DFT results

crystal & space group & case & theory & result \\
\hline
Ba2LuO3Br & P4/nmm & - & r2SCAN+D3(BJ) & lowest optical phonon at the zone centre (negative if imaginary) 37.00 cm⁻¹; mean electronic relative permittivity 3.843; long-wavelength refractive index (mean over directions) 1.960; birefringence (extraordinary less ordinary index) 0.034 \\
Ca3Cd2As4 & C2/m & - & r²SCAN & formation energy -0.95 eV/atom \\
ordered Hf0.75Ti0.25RhBi & P-43m & - & HSE06 & formation energy -0.85 eV/atom \\
Mg4NbBiN6 & Cm & - & PET-OMat-S+D3(BJ) (machine-learned potential) & volume 13.8 Å³/atom \\
Rb2LiIrBr6 & P-3m1 & -2.4% isotropic strain within the (11-20) plane & RS-DDH & calculated smallest direct gap 4.087 eV \\
NiAgIn4 & P4/mmm & - & r²SCAN & resistivity times mean free path, ρλ (along c) 12.80 10⁻¹⁶ Ω m² \\
Ta3Au2 & I4/mmm & - & SOGGA & volume 17.1 Å³/atom \\
TiNbSi4 & P-1 & - & HSE06 & density of states within about 0.4 eV of the Fermi level 0.325 states/eV per atom; shear modulus (Hill average) 104.9 GPa; Young's modulus (Hill average) 257.3 GPa; highest zone-centre vibration of the computed cell 462.6 cm⁻¹; energy of mixing from NbSi2 and TiSi2 in the Cmcm structure 4.904 meV/atom; Poisson's ratio (Hill average) 0.227 \\